DFT results

With r²SCAN, we obtain for CGePb2 (R3m, no. 160) a density of electronic states g(E) within roughly 0.2 eV on either side of the Fermi level of 0.379 states/eV per atom and an average Fermi velocity of 9.088 10⁵ m/s.
With PET-OMat-S (machine-learned potential), we obtain for AlMo4Se8 (R3m, no. 160) (remark: doubtful) a G_Hill of 41.63 GPa, a Young's modulus E in the Hill approximation of 105.3 GPa, a total energy with respect to the F-43m structure of 0.17 meV atom⁻¹, a ν_VRH of 0.265, a polycrystalline longitudinal elastic wave velocity v_l of 4.506 km/s and a S-wave velocity of the polycrystalline material of 2.549 km/s.